Calculated properties

TlInAsCl (space group Fmmm, No. 69) by PET-OMat-S (machine-learned potential) => volume 30 Å³/atom